Calculated properties

LC-ωPBE gives an Au dopant on a Mn site (Au(Mn)) in Sc₂MnS₄ [#12] (site fraction 1/4) a M_tot per cell of 4 Bohr magnetons and a max. atomic spin moment m_s of 4.552 Bohr magnetons.
r²SCAN gives Cs substituting for Ba in Ba2LaRuO6 [P-1] (1 in 6) (remark: not the ground state) a M_tot per cell of 8 Bohr magnetons and a max. atomic spin moment m_s of 1.670 Bohr magnetons.
GGA-PBEsol predicts that a neutral Na-site vacancy (V(Na)) in FrNaH₂ [#129] (periodic cell with 32 atoms) (remark: doubtful: the moment doesn't fit the electron count, so bands are partly filled on this k-mesh) has a M_tot per cell of 0.617 Bohr magnetons and a max. atomic spin moment m_s of 0.052 Bohr magnetons.
GGA-PBEsol predicts that neutral H at an interstitial site (Hᵢ) in HgCr₂O₄ [#141] (periodic cell with 28 atoms) (remark: doubtful) has a M_tot per cell of 0.257 Bohr magnetons and a max. atomic spin moment m_s of 2.326 Bohr magnetons.
PBEsol+U gives Gd substituting for Hf in cotunnite HfO2 [Pnma] (25% Gd) a M_tot per cell of 6 Bohr magnetons and a max. atomic spin moment m_s of 6.837 Bohr magnetons.
r²SCAN+rVV10 predicts that an Au dopant on a Mg site (Au(Mg)) in CaMgS₂O₈ [#164] (site fraction 1/6) has a M_tot per cell of 1 Bohr magnetons and a max. atomic spin moment m_s of 0.567 Bohr magnetons.
SCAN+rVV10 gives Au substituting for Cd (site 2 of 3) in ScCd3InO6 [R3m] (1 in 12) a M_tot per cell of 1.001 Bohr magnetons and a max. atomic spin moment m_s of 0.345 Bohr magnetons.
r²SCAN gives a neutral I-site vacancy (V(I)) (site 2 of 4) in TlAlI₄ [#14] (periodic cell with 24 atoms) a M_tot per cell of 1 Bohr magnetons and a max. atomic spin moment m_s of 0.321 Bohr magnetons.
vdW-DF-cx predicts that a B dopant on a C site (B(C)) in K₂NaAg₃C₆N₆ [#162] (site fraction 1/12) has a M_tot per cell of 1 Bohr magnetons and a max. atomic spin moment m_s of 0.223 Bohr magnetons.
HSE12s gives a neutral Sc antisite on the Ir site (Sc(Ir)) in Sc₃IrO₇ [#20] (periodic cell with 44 atoms) (remark: not the ground state) a M_tot per cell of 8 Bohr magnetons and a max. atomic spin moment m_s of 1.402 Bohr magnetons.
r²SCAN gives a neutral In vacancy in In3Al3PAs5 [R3] (24-atom cell) (remark: doubtful) a M_tot per cell of 1.002 Bohr magnetons.
GGA-PBEsol predicts that a P dopant on an O site (P(O)) (site 1 of 3) in Ba₂Lu₂O₅ [#46] (site fraction 1/20) (remark: doubtful: it relaxed to a cell whose proportions differ from the given one's by over 8%) has a M_tot per cell of 1 Bohr magnetons and a max. atomic spin moment m_s of 0.478 Bohr magnetons.